HSE06 hybrid DFT predicts that As substituting for Ru in Ru2Al3 in I4/mmm (5.56% As) has a density of states within about 0.4 eV of the Fermi level of 0.185 states/eV per atom.
DFT (PBEsol) predicts that the neutral V(Si) defect (site 9 of 11) in ordered Ge1.5Si5.5C in P1, No. 1 (32 atoms/cell) (remark: doubtful: it relaxed to a cell whose proportions differ from the given one's by over 8%) has a density of states within about 0.4 eV of the Fermi level of 0.187 states/eV per atom.
DFT (PBEsol) gives the Cd(Sb) defect in Pd7SnSb2 in Fmmm, No. 69 (site fraction 1/6) a density of states within about 0.4 eV of the Fermi level of 0.327 states/eV per atom.
r2SCAN meta-GGA predicts that Zr3Ti4As4 in Immm, No. 71 has a density of states within about 0.4 eV of the Fermi level of 0.606 states/eV per atom.